DFT results

- tetragonal Ag$_3$Zn$_4$Ga (space group P4/mmm, no. 123): r2SCAN meta-GGA Ag 4d contribution to N(E$_F$) in states per eV per Ag atom 0.043, Zn 3d contribution to N(E$_F$) in states per eV per Zn atom 0.007, Ga 4s contribution to N(E$_F$) in states per eV per Ga atom 0.14, Ga 4p contribution to N(E$_F$) in states per eV per Ga atom 0.26
- monoclinic SrNiUS$_4$ (space group P2$_1$/m, no. 11): r2SCAN meta-GGA Sr 4d contribution to N(E$_F$) in states per eV per Sr atom 0.062, Ni 3d contribution to N(E$_F$) in states per eV per Ni atom 1.28, U 6d contribution to N(E$_F$) in states per eV per U atom 0.10, U 5f contribution to N(E$_F$) in states per eV per U atom 1.43, S 3p contribution to N(E$_F$) in states per eV per S atom 0.22